PBE run on Hf4ZrC5 (100) surface (space group #12), 18.9 Å film (remark: doubtful: it includes the strain energy of another functional's geometry) finished: E_surf = 4.06 J/m^2
PBEsol run on Mg2SnZnO4 (110) surface (space group #107), 10.9 Å film finished: mean nearest-neighbor separation = 2.021 Å, film thickness t from the outermost nuclear positions = 10.19 Å, smallest interatomic separation = 1.925 Å
LAK run on Ge2SSe (space group #11), 2D slab, 1 layer (remark: doubtful: it includes the strain energy of another functional's geometry) finished: formation enthalpy = -0.11 eV/atom
PBE+D3(BJ) run on WMoTe4 (space group #8), 2D slab, 2 layers (remark: doubtful) finished: ionisation energy = 4.62 eV
PBE+D3 run on SnHgSe2 (space group #8), 2D slab, 1 layer finished: electron effective mass m* = 0.35 m_0
PBEsol run on Nb2W3Mo2 (space group C2/m), (100) surface, 9.9 Å film finished: work function = 3.94 eV
PBE+D4 run on InGaPAs (space group I212121) finished: mixing enthalpy with respect to P-4m2 In2PAs and P-4m2 Ga2PAs = 11.12 meV per atom
PBEsol run on GaLu2InO6 (space group #146) finished: electron effective mass m* = 0.34 m_0
r2SCAN run on Mg3ZnO4 (space group #221) (remark: doubtful: it includes the strain energy of another functional's geometry) finished: mixing enthalpy with respect to Fm-3m MgO and Fm-3m ZnO = -4.052 meV per atom
PBEsol run on MgCdS2 (11-20) surface (space group #160), 8.1 Å film finished: E_surf = 0.52 J/m^2
WC run on CoNi3 (0001) surface (space group #194), 4.0 Å film (remark: doubtful: it includes the strain energy of another functional's geometry) finished: E_surf = 2.24 J/m^2
MACE-MPA-0 (machine-learned potential) run on GaAl2PAs2 (space group #156), As_Ga^{0} defect, 24-atom cell, from the pure elements finished: ΔEf = 1.59 eV
PBEsol run on Li2ZrN2 (space group P-3m1), (10-11) surface, 10.0 Å film finished: electron affinity (EA) = 2.30 eV
PBE run on Ta2WMo2 (space group Cm), (010) surface, 6.8 Å film finished: E_surf = 2.88 J/m^2
PBEsol run on HfZr5Si2O16 (space group I-4m2) finished: mixing enthalpy with respect to P-43m Zr3SiO8 and P-43m Hf3SiO8 = 0.361 meV per atom
r2SCAN+rVV10 run on InGaSeTe (space group #1), Bi_Te defect (site 1 of 2), 1 in 8 (remark: doubtful: it includes the strain energy of another functional's geometry) finished: substitutional energy = 1.54 eV